Computed values

hydroxylated monoclinic HfO2(-111), with 2.3 terminal OH and 2.3 bridging OH per nm², N atom (bonded to 2 C and Al) of intact adsorbed Al(NMe2)3, coverage 0.76 per nm² | PBEsol ΔSCF on r²SCAN+rVV10 geometries (remark: not checked against measurements) | N 1s binding energy shift relative to N bonded to 2 C and Al in gas-phase Al(NMe2)3 -1.28 eV
bare GaAs(110), N atom (bonded to 2 C and Zr; one of 2 alike) of intact adsorbed ZrCp(NMe2)3, coverage 0.74 per nm² | PBEsol ΔSCF on r²SCAN+rVV10 geometries (remark: not checked against measurements) | N 1s BE shift relative to the average over 3 N atoms with 2 C and one Zr neighbor in free ZrCp(NMe2)3 molecules 0.04 eV
bare Ge(100) p(2×2) surface with tilted dimers, N atom (in C6H18N3Sn; bonded to 2 C and Sn, and to Ge of the surface; one of 2 alike) of the adsorbed product of the step Sn(NMe2)4 → Sn(NMe2)3* + NMe2*, θ = 0.78 nm⁻² | HSE06 ΔSCF on r²SCAN+rVV10 geometries (remark: not checked against measurements; the product may have lower forms) | N 1s core-level shift (CLS) referenced to N with 2 C and one Sn as bonded neighbors in the isolated Sn(NMe2)4 molecule 0.62 eV
amorphous Si3N4 (F: 4.3 nm⁻², NH: 4.3 nm⁻²), N atom (bonded to 2 C, and to Si of the surface) of intact adsorbed pyridine, θ = 0.86 nm⁻² | r²SCAN ΔSCF on r²SCAN+rVV10 geometries (remark: not checked against measurements; one small patch, and a learned potential made the glass; the surface is metastable, as it has a lower form; less sure, as electrons probably drifted into a level that the hole pulls down) | N 1s XPS binding-energy shift relative to N bonded to 2 C in gas-phase py 1.17 eV | final-state (screening) part of the N 1s shift (relative to N bonded to 2 C in gaseous pyridine) -1.47 eV
fully strained Al0.25Ga0.75N on (0001) GaN, N atom (bonded to 4 Ga at 1.94 to 1.98 Å; 5.1 Å from the defect's centre; 1.6 Å into the GaN from the interface at the Ga face (0001) of GaN) at an N vacancy (charge +1; 3.5 Å into the Al0.25Ga0.75N from the interface at the Ga face (0001) of GaN) in a stack | r²SCAN ΔSCF on HSE06 geometries (remark: atoms' shifts narrowly missed their lab check; one small model of the interface; the alloy is an ordered stand-in) | N 1s binding energy shift referenced to the average in the interior of defect-free GaN 0.37 eV
clean Ta(110), N atom (bonded to 2 C, and to 2 Ta of the surface) of intact adsorbed pyridine, θ = 0.81 nm⁻² | PBEsol ΔSCF on r²SCAN+rVV10 geometries (remark: not checked against measurements) | core-level N 1s binding-energy shift (relative to N bonded to 2 C in gaseous pyridine, after adding the adsorbate-free surface's work function) -0.98 eV
bare m-ZrO2(-111) surface, N atom (bonded to 3 C, and to Zr of the surface) of intact adsorbed NMe3, θ = 0.75 nm⁻² | r²SCAN ΔSCF on r²SCAN+rVV10 geometries (remark: not checked against measurements) | core-level N 1s binding-energy shift (relative to N bonded to 3 C in gaseous NMe3) 0.60 eV | initial-state part of the N 1s shift (relative to N bonded to 3 C in gaseous NMe3) 2.20 eV | final-state (screening) part of the N 1s shift (relative to N bonded to 3 C in gaseous NMe3) -1.60 eV
sinoite (disilicon dinitride oxide), Cu incorporated on the Si sublattice (CuSi), charge -3, atom: N with 2 Si at 1.62 to 1.63 Å and 1 Cu at 1.95 Å, 2.0 Å from the defect | r²SCAN ΔSCF (remark: such values missed their lab check) | ΔBE(N 1s) vs. defect-free bulk -3.85 eV | initial-state contribution to the N 1s core-level shift relative to the perfect crystal -3.66 eV | screening contribution to the N 1s binding-energy shift with respect to the pristine crystal -0.19 eV
Si3N4-covered Si(001), N atom (bonded to 3 Si at 1.71 to 1.83 Å; 3.1 Å from the defect's centre; 0.4 Å into the Si from the interface) at an N vacancy with added 2 F (charge +1; 0.2 Å into the Si from the interface) in a stack | HSE06 ΔSCF (remark: atoms' shifts narrowly missed their lab check; one small model of the interface) | ΔEB(N 1s) relative to the same atom in the defect-free system 0.60 eV
clean Cu(100), N atom (in C6H18N3Ti; bonded to 2 C and Ti, and to Cu of the surface) of the adsorbed product of the step Ti(NMe2)4 → Ti(NMe2)3* + NMe2*, θ = 0.99 nm⁻² | RPBE ΔSCF on r²SCAN+rVV10 geometries (remark: not checked against measurements; the product may have lower forms) | N 1s binding energy shift with respect to N bound to 2 C and one Ti in gas-phase TDMAT (work function of the adsorbate-free surface added) 0.13 eV
O-terminated TiN(111) (1 ML of O on the sites of the next N layer, with H on one third of the O atoms), N atom (in C12H35HfN4; bonded to 2 C and Hf) of reacted Hf(NEtMe)4 (turned into C12H35HfN4 (with H3 from the slab, on O)), θ = 0.62 nm⁻² | PBEsol ΔSCF on r²SCAN+rVV10 geometries (remark: not checked against measurements; an idealized termination; other products may be lower; the hole is probably overscreened in this small cell; a charge-transfer final state, so the main line may lie higher) | core-level N 1s binding-energy shift (relative to N bonded to 2 C and Hf in gaseous Hf(NEtMe)4, after adding the adsorbate-free surface's work function) 0.21 eV
clean Si-Co-Si trilayer-terminated CoSi2(111), N atom (bonded to 2 C and Al, and to Si of the surface; one of 2 alike) of intact adsorbed Al(NMe2)3, θ = 0.91 nm⁻² | RPBE ΔSCF on r²SCAN+rVV10 geometries (remark: not checked against measurements) | core-level N 1s binding-energy shift (relative to N bonded to 2 C and Al in gaseous Al(NMe2)3, after adding the adsorbate-free surface's work function) 0.68 eV
SiO2/Al0.25Ga0.75N system (polar Al0.25Ga0.75N orientations), N atom (bonded to 1 Si at 1.89 Å, 1 Al at 1.96 Å and 2 Ga at 1.97 Å; bonded to the added Si; 1.3 Å into the Al0.25Ga0.75N from the interface at the metal face (0001) of Al0.25Ga0.75N) at a Ga dangling bond (backed by three N) with Si in place of the Ga (charge 0; 0.5 Å into the Al0.25Ga0.75N from the interface at the metal face (0001) of Al0.25Ga0.75N) in a stack | HSE06 ΔSCF (remark: atoms' shifts narrowly missed their lab check; one small model of the interface) | ΔEB(N 1s) relative to the same atom in the defect-free system 0.13 eV
clean (10-10)-oriented AlN surface, N atom (bonded to 2 C and Hf, and to Al of the surface; one of 3 alike) of intact adsorbed Hf(NMe2)4, θ = 0.59 nm⁻² | r²SCAN ΔSCF on r²SCAN+rVV10 geometries (remark: not checked against measurements; partly dissociated, with a bond stretched by over 18%) | N 1s XPS peak shift in binding energy, with N bonded to 2 C and one Hf in vapor-phase Hf(NMe2)4 set to zero 0.60 eV | initial-state N 1s CLS vs N bonded to 2 C and Hf in Hf(NMe2)4(g) 1.60 eV | final-state contribution to the N 1s binding energy shift relative to N bonded to 2 C and Hf in gas-phase Hf(NMe2)4 -1.00 eV
wurtzite gallium nitride (P6_3mc), vacancy–In defect pair (VGa–InGa), charge -3, atom: N with 2 Ga at 1.84 Å and 1 In at 2.03 Å, 2.0 Å from the defect | HSE06 ΔSCF on r²SCAN geometries (remark: such values missed their lab check) | ΔBE(N 1s) vs. defect-free bulk -2.71 eV
amorphous SiO2 capacitor with TaN(001) electrodes and 4.0 excess O atoms per nm², N atom (bonded to 6 Ta at 2.19 to 2.32 Å; 3.2 Å from the defect's centre; 2.2 Å into the electrode from the electrode's outer plane) at an N vacancy (4.4 Å into the electrode from the electrode's outer plane) in a stack | LAK ΔSCF on r²SCAN geometries (remark: atoms' shifts narrowly missed their lab check; one small model of the interface) | ΔEB(N 1s) relative to the same atom in the defect-free system -0.62 eV
OH-terminated α-cristobalite SiO2(101) bearing 4.9 single Si–OH groups per square nanometer, N atom (in C7H10HfN; bonded to 2 C and Hf; accepting an H bond from O) of the adsorbed product of the step O-Hf(C5H5)(NMe2)2* → O-Hf(C5H5)(NMeCH2)* + HNMe2 (earlier: HfCp(NMe2)3 binds at O-H and loses NMe2 as HNMe2), θ = 0.61 nm⁻² | PBEsol ΔSCF on r²SCAN+rVV10 geometries (remark: not checked against measurements; the product may have lower forms) | core-level shift of N 1s, referenced to N bonded to 2 C and Hf in isolated HfCp(NMe2)3, mean of 3 such atoms -0.13 eV
c-boron nitride, Be incorporated on the B sublattice (BeB), charge -1, atom: N with 3 B at 1.52 Å and 1 Be at 1.65 Å, 1.6 Å from the defect | PBEsol ΔSCF on r²SCAN geometries (remark: such values missed their lab check) | ΔBE(N 1s) vs. defect-free bulk -1.63 eV
zinc-blende indium phosphide (F-43m), O–N defect pair (OP–NP), charge +1, atom: N with 4 In at 2.19 to 2.28 Å, part of the defect | HSE06 ΔSCF on r²SCAN geometries (remark: such values missed their lab check; one k-point can split like atoms by about 0.3 eV) | N 1s core-level binding energy shift relative to substitutional N on the P site in charge state 0 0.37 eV
Ru(0001), with a full layer of H in fcc hollows, N atom (in a molecule with no bond to the surface; bonded to 2 N) of intact adsorbed benzotriazole, coverage 0.99 per nm² | PBEsol ΔSCF on r²SCAN+rVV10 geometries (remark: not checked against measurements; a charge-transfer final state, so the main line may lie higher) | core-level N 1s binding-energy shift (relative to N bonded to 2 N in gaseous benzotriazole, after adding the adsorbate-free surface's work function) -1.54 eV
clean β-Ga2O3(010) slab, N atom (in C4H12NSi; bonded to 2 C and Si, and to Ga of the surface) of reacted SiMe2(NMe2)2 (split into C4H12NSi (on Ga and O) and C2H6N (on Ga)), θ = 0.73 nm⁻² | r²SCAN ΔSCF on r²SCAN+rVV10 geometries (remark: not checked against measurements; the surface is metastable, as it has a lower form; other products may be lower) | change in N 1s binding energy from that of N bonded to one Si and 2 C in bis(dimethylamino)dimethylsilane vapour 1.76 eV | initial-state shift ΔE_init(N 1s) relative to N bonded to 2 C and Si in a free SiMe2(NMe2)2 molecule 3.18 eV | screening contribution to ΔBE(N 1s) relative to N bonded to 2 C and Si in gaseous (CH3)2Si[N(CH3)2]2 -1.42 eV
clean Ir(111), N atom (in C2H6N; bonded to 2 C, and to 2 Ir of the surface) of the adsorbed product of the step Ti(NMe2)3* → Ti(NMe2)2* + NMe2* (earlier: Ti(NMe2)4 dissociates at its bond to NMe2), θ = 0.98 nm⁻² | PBEsol ΔSCF on r²SCAN+rVV10 geometries (remark: not checked against measurements; the product may have lower forms) | N 1s binding energy shift with respect to N bound to 2 C and one Ti in gas-phase TDMAT (work function of the adsorbate-free surface added) 1.59 eV
clean Ni(111), N atom (in NH2; bonded to 2 H, and to 2 Ni of the surface) of the adsorbed product of the step NH3 → NH2* + H* (NH3 dissociates at a bond to H), θ = 1.20 nm⁻² | RPBE ΔSCF on r²SCAN+rVV10 geometries (remark: not checked against measurements; the product may have lower forms) | EB(N 1s) + Φ(adsorbate-free surface) − EB(N 1s of N bonded to 3 H in gas-phase NH3) -2.82 eV
hydroxylated wurtzite ZnO(0001), with 5.6 bridging OH per nm², N atom (bonded to 2 H and N, and to Zn of the surface; donating an H bond to O; one of 2 alike) of intact adsorbed N2H4, coverage 0.92 per nm² | HSE06 ΔSCF on r²SCAN+rVV10 geometries (remark: not checked against measurements; the slab has an unscreened polarization field; a bond of the surface opens) | N 1s binding energy minus that of N bonded to 2 H and N in gaseous N2H4 -1.73 eV